Computed values

1. Be2CuGaS4 [I-42m, no. 121]: PBEsol mean electron effective mass 0.50 m_e
2. Cs3RbC4O4 [Amm2]: vdW-DF-C09 mean electron effective mass 0.56 m_e
3. Hf3SnS8 [P2/m, no. 10]: LDA mean electron effective mass 0.38 m_e
4. Zr4S7Se [Cm, no. 8], atomically thin sheet, 2-layer slab: TASK mean electron effective mass 0.54 m_e
5. SnSi3S6 [R3, no. 146]: r2SCAN+rVV10 mean electron effective mass 0.70 m_e
6. Rb2TeBr2Cl2I2 [C2/m, no. 12]: PBEsol (remark: doubtful) mean electron effective mass 0.48 m_e
7. Bi2Sb4S3Te6 [Cm, no. 8]: r2SCAN+D3(BJ) mean electron effective mass 0.28 m_e
8. Ag2In2GeO6 [C2/m, no. 12]: r2SCAN mean electron effective mass 0.39 m_e